DD-PBE0 on HSE06 geometries run on tetragonal STO in I4/mcm, Mg–H defect pair (Mg(Ti)–Hᵢ), charge 0, spin 1/2, about C1 symmetry, nucleus: Sr with 12 O at 2.61 to 2.92 Å, 2.81 Å from the atom with the most spin (remark: this charge is never the stable one; some of the distortion may be the host's own) finished: C_Q(⁸⁷Sr) = 15.0 MHz, net unpaired spin inside the atomic Voronoi polyhedron = -0.002 electrons